* V_Al near the Si3N4/Al0.25Ga0.75N interface on the polar faces of Al0.25Ga0.75N, at 5.8 Å into Al0.25Ga0.75N off interface 1, the Al0.25Ga0.75N (0001) metal-polar face bordering Si3N4, with bonds to 4 N: HSE (remark: one site in one model; this method missed its lab check; includes rebonding) position of the vertical 0 → -1 level above the top of the valence band of Al0.25Ga0.75N 2.10 eV, ionic relaxation energy in charge state -1 after a vertical transition from charge state 0 0.54 eV, position of the vertical -1 → 0 level above the top of the valence band of Al0.25Ga0.75N 0.66 eV, ionic relaxation energy in charge state 0 after a vertical transition from charge state -1 0.91 eV, ΔQ (0/-1) 3.7 amu^½ Å
* bixbyite In2O3(111) ALD starting surface with 3.4 bridging hydroxyls (OH) per nm², reaction O-H* + O-InCl2* → (O)2InCl* + HCl (later ligand exchange; following O-H* + InCl3 → O-InCl2* + HCl; the grafted In is bonded to one O and one OH of the surface), surface supercell of 1.78 nm²: transition-state theory on ωB97M-V//r2SCAN+rVV10 (remark: r2SCAN+rVV10 missed its lab check on barriers; the products lie above the transition state) log10 of the rate constant in s⁻¹ at 100 °C -17.4, log10 of the rate constant in s⁻¹ at 200 °C -10.9, log10 of the rate constant in s⁻¹ at 300 °C -6.6, log10 of the rate constant in s⁻¹ at 400 °C -3.6
* GaN (space group No. 186), periodically ordered alloy containing 1 B_Ga per 8 Ga lattice sites, wurtzite phase, neutral Ga7BN8 cell with P3m1 symmetry, under uniaxial tensile stress in the [0001] direction: r²SCAN transverse strain ε_[2-1-10] under an applied tensile strain of 1% -0.2 %, transverse strain ε_[2-1-10] under an applied tensile strain of 2.5% -0.4 %, transverse strain ε_[2-1-10] under an applied tensile strain of 5% -0.8 %, transverse strain ε_[2-1-10] under an applied tensile strain of 6.2% -1.0 %, transverse strain ε_[2-1-10] under an applied tensile strain of 7.5% -1.1 %, transverse strain ε_[2-1-10] under an applied tensile strain of 8.1% -1.2 %
* bare AlN(10-10) surface, Ta atom (in C8H24N4Ta; bonded to 4 N, and to N of the surface) of reacted Ta(NMe2)5 (split into C8H24N4Ta (on Al and N) and C2H6N (on Al)), coverage 0.59 × 10¹⁴ cm⁻²: r2SCAN ΔSCF on r2SCAN+rVV10 geometries (remark: not checked against measurements; other products may be lower; less sure for a transition metal in a compound) initial-state part of the Ta 4f7/2 shift (relative to Ta bonded to 5 N in gaseous Ta(NMe2)5) 2.75 eV
* cubic SrTiO3, interstitial Li atom: r2SCAN with HSE06 band edges (remark: a lower state may be missing) highest stable charge state 1 e, lowest stable charge state q 0.00 e
* HCHO* → HCO* + H* on the Si-terminated Mo5Si3(110) surface: harmonic transition-state theory on r2SCAN+rVV10//rev-vdW-DF2 (remark: the same calculation in rev-vdW-DF2 missed its lab check on barriers) log10 of the forward rate constant in s⁻¹ at 200 °C 4.9, log10 of the forward rate constant in s⁻¹ at 300 °C 6.4, log10 of the forward rate constant in s⁻¹ at 400 °C 7.5, base-10 logarithm of the per-site reverse rate constant in s⁻¹ at 300 °C and unit coverages 7.4, log₁₀ of the surface reaction probability per collision from the gas phase at 300 °C 0.0
* amorphous indium zinc oxide with an atomic In:Zn ratio of 1:5, O atom (bonded to 4 Zn; 3.26 Å from the defect) at an O vacancy (charge 0; the missing O was bonded to 1 In and 3 Zn; nearest metals Zn at 1.3 Å, Zn at 1.5 Å, Zn at 2.1 Å, In at 2.6 Å and In at 3.4 Å): r²SCAN (remark: such values missed their lab check; a learned potential made the glass; includes a lasting rearrangement of the glass; the sign means little, as η is near 1) ¹⁷O NMR quadrupolar coupling parameter C_Q 1.90 MHz, electric field gradient asymmetry parameter 0.98
* pristine Ru(0001), C atom (bonded to 3 H and Si; one of 2 alike) of intact adsorbed SiMe2Cl2, coverage 0.99 × 10¹⁴ cm⁻²: PBEsol ΔSCF on r2SCAN+rVV10 geometries (remark: not checked against measurements; at best metastable, as a reacted form is lower; the hole is probably overscreened in this small cell) core-level C 1s binding-energy shift (relative to C bonded to 3 H and Si in gaseous SiMe2Cl2, after adding the adsorbate-free surface's work function) -0.75 eV
* interstitial H near the interface between nitrided SiO2 and the (11-20) face of 4H-SiC, on the a-SiO2 side, 2.3 Å from interface 1, bonds: 1 N at charge +1, 1 Si at charge -1: HSE (remark: one site in one model; its depth differs with its charge) net spin magnetic moment in charge state -1 0.00 μB, distance from the H atom to its nearest bonded neighbor, Si, in the -1 charge state 1.536 Å, IAO partial charge on H (charge state -1) -0.31 e
* CH2CH2I on Cp-precovered Mo(110) (2.3 Cp/nm²), A = 1.75 nm²: rev-vdW-DF2 (remark: this method missed its lab check on clean surfaces; an adsorbed state may be short-lived) ΔE_form with CH4, HI and H2 gases as the energy reference 0.70 eV
* Si2H6 on an unsupported h-BN monolayer, 0.74 intact molecules per nm²: r2SCAN+rVV10 (remark: not checked against measurements) energy of adsorption, negative when adsorption is favorable -0.28 eV
* amorphous indium gallium oxide with an atomic In:Ga ratio of 3:1, O atom (neighbours Ga at 1.86 Å (which has 4 O), In at 2.07 Å (6 O), In at 2.09 Å (6 O); 2.92 Å from the defect) at an O vacancy (charge +2; the missing O was bonded to 4 In; nearest metals In at 2.5 Å, In at 2.6 Å, In at 2.7 Å, In at 2.8 Å and Ga at 2.9 Å): r²SCAN (remark: such values missed their lab check; a learned potential made the glass) ¹⁷O NMR quadrupolar coupling parameter C_Q 4.65 MHz, electric field gradient asymmetry parameter 0.34